Crystal; Space group; Case; Method; Result
HfNb2Si2; -; slab cut parallel to the (100) plane, about 10 Å thick (on the ordered crystal's own axes), with Zr for the outermost Nb; DFT-PBEsol; work function Φ 3.72 eV
MgScZrIr; F-43m; (110) surface, 4.7 Å film; DFT-PBEsol; work function Φ 3.83 eV
monoclinic WMo2Se6; No. 8; -; HSE06@PBE; calculated smallest valence-to-conduction band gap at the same k-point 1.946 eV
monoclinic Mg4Ag4Zn7Ga; No. 5; far pair; HISS; DOS within ~0.4 eV of E_F 0.240 states/eV per atom